Calculated properties

Langmuir–Hinshelwood step H₂O* + O* → 2 OH* on the Al termination of RuAl(100) by rev-vdW-DF2 (remark: not checked against measurements) => energy of reaction with all species adsorbed separately -1.03 eV
dissociation of adsorbed HI into adsorbed H and I on Al/Rh-terminated RhAl(110) by optB88-vdW//rev-vdW-DF2 (remark: not checked against measurements) => energy of reaction with all species adsorbed separately -1.78 eV
PSG with a cation fraction P/(P + Si) of 1/9 (model Si₃₂P₄O₇₄), reaction P-O + H2 → P-H + H-O of one molecule with one P-O bond, one scissile bond (1.58 Å, chosen for a low TS), attacked P center bound to 4 O, leaving-group O to 1 P and 1 Si at 143° to the scissile bond by rev-vdW-DF2 on r2SCAN+rVV10 geometries (remark: the same calculation in r2SCAN+rVV10 missed its lab check on reaction energies; the glass is a bond-switching model) => reaction energy relative to the gas-phase molecule and the pristine glass (negative = exothermic) -0.06 eV
reaction Rh(acac)(CO)2* + O* → Rh(CH3C(O)CHC(CH2)O)(CO)2* + OH* on Rh(111), acac: acetylacetonate by RPBE//rev-vdW-DF2 (remark: this method puts whole depositions too far uphill) => energy of reaction with all species adsorbed separately -0.01 eV
surface step MoO₂I₂* + B* → MoO₂I* + BI* on the (110) face of molybdenum by r2SCAN+rVV10//rev-vdW-DF2 (remark: this method puts whole depositions too far uphill; a bond is so stretched that an adsorbate may be little more than its pieces) => energy of reaction with all species adsorbed separately 0.80 eV
cleavage of hydrogen from surface-bound CH₂CHCH₂, with CH₂CHCH and H both staying adsorbed, on CoSi₂(111) terminated by silicon by optB88-vdW//rev-vdW-DF2 (remark: not checked against measurements) => energy of reaction with all species adsorbed separately -0.05 eV
reaction CO* → C* + O* on Al/Ni-terminated NiAl(110) precovered with 8.5 CO per nm², simulation cell of 0.94 nm² in the surface plane by rev-vdW-DF2 (remark: not checked against measurements; the surface itself rearranges) => energy of reaction with all species adsorbed separately -0.08 eV
Ge(100)(2×1)-H, one H atop each dimer atom, etch step (*Ge)2(*GeH)GeH + N2O(g) → (*Ge)(*GeH)GeH-O-*Ge + N2(g) (N2O inserting O into the Ge-Ge back bond), lateral cell area of 1.28 nm² by r2SCAN+rVV10 (remark: not checked against measurements; other bonds change too) => ΔEr from isolated reactants to desorbed products -2.49 eV, ΔE_rxn (separated reactants → adsorbed products, before desorption) -2.60 eV, product desorption energy 0.12 eV